Calculated properties

Within LDA, Pd2AlGa (space group P4/mmm, tetragonal) is found to have an average DOS within approximately ±0.2 eV of the Fermi level of 0.330 states/eV per atom and a mean carrier speed at the Fermi energy of 9.154 10⁵ m/s.
Within BEEF-vdW, NaAlSe2 (space group P-3m1, trigonal) (remark: without LO-TO splitting) is found to have an ω_max(Γ) of 381 cm^-1.
Cd3Hg2SeTe4 (space group R3m, rhombohedral) (-1.6% biaxial strain in the (10-10) plane) was studied in PBEsol (remark: without LO-TO splitting), where its ω_max(Γ) equals 167 cm^-1.
Within SevenNet-0 (machine-learned potential), YZn3N3 (space group P63/mmc, hexagonal) is found to have an atomic volume of 13 A^3/atom.
RuNO2F6 (space group Cmmm, orthorhombic) was studied in rVV10, where its magnetic moment per atom equals 0.3 μB/atom.
Within HSE06, AlSnSeS (space group Ima2, orthorhombic) is found to have an E_form of -0.7 eV/atom.
OsRuSb4 (space group P2/m, monoclinic) was studied in r²SCAN, where its lowest optical phonon frequency at Γ (imaginary shown as negative) equals 96.64 cm^-1.
Sr3CaS2O2 (space group Cmmm, orthorhombic) was studied in PBEsol, where its average ε∞ equals 4.629 and its directionally averaged long-wavelength refractive index equals 2.151.